DFT results

Formula & Symmetry & System & Functional & Remark & Result \\
\hline
PtAl4Si & P4/mmm & neutral platinum vacancy (V_{Pt}), 24 atoms per supercell & r²SCAN & - & density of states within about 0.4 eV of the Fermi level 0.334 states/eV per atom \\
LaIrZn & Imma & - & r²SCAN & - & lattice constant a 5.190 Å; lattice constant b 5.806 Å; lattice constant c 7.656 Å; density 11.42 g/cm³; mean distance to the nearest neighbour 2.821 Å; mean distance from Zn to its 6 nearest neighbours 2.685 Å \\
V4CuAgGa2 & Pm & - & MACE-MPA-0 (machine-learned potential) & - & formation energy -0.04 eV/atom \\
InGa3Se4 & - & sheet & PBEsol+D3(BJ) & doubtful & ionization potential 5.88 eV \\
VTaC2 & P4mm & neutral V-on-Ta antisite (site 2 of 3), 48-atom cell & r²SCAN & - & mean outward shift of the defect site's first shell of neighbours -0.034 Å; largest shift of a host atom 0.117 Å \\
AgCuCdSnSe4 & C2 & - & HSE & - & calculated band gap 0.61 eV \\
K2SO3 (dipotassium sulfite) & P-3m1 & chlorine-on-oxygen substitution (Cl_{O}), 1-in-18 replacement & HSE12 & doubtful & calculated widest gap near the Fermi level 3.087 eV \\
RbGaP & C2/m & (0 1 0) face, 9.9-Å-thick slab & HSE & - & surface energy 0.35 J/m2 \\